Calculated properties

La2YTl3S3TeSe2 (space group P1)
functional: r2SCAN0
enthalpy of mixing ΔH_mix from the Cm end members La3Tl3S3TeSe2 and Y3Tl3S3TeSe2: 5.054 meV per atom